| Crystal | System | Theory | Remark | log10(net TOF / s⁻¹) at 150 °C, without competing reactions | log10(net TOF / s⁻¹) at 250 °C, without competing reactions | log10(net TOF / s⁻¹) at 350 °C, without competing reactions |
|---|---|---|---|---|---|---|
| a-HfO2 with a surface OH coverage of 6.7 per nm² | reaction O-H* + Hf(NMe2)4 → O-Hf(NMe2)3* + HNMe2 (Hf(NMe2)4 = tetrakis(dimethylamido)hafnium) at a full inhibitor layer of FC6H4NH2 (bound by FC6H4NH2 + OH* → C6H5NF* + H2O; 3.3 per nm²), 10 Pa gas pressure, 1.19 nm² cell | transition-state theory on r2SCAN+rVV10 | not checked against measurements; a surface atom is drawn up, over an unknown barrier; from a constrained structure, not a true saddle; one patch of a glass that a learned potential made; the inhibitors move aside, over an unknown barrier; with estimated vibrations | -8.8 | -8.2 | -7.7 |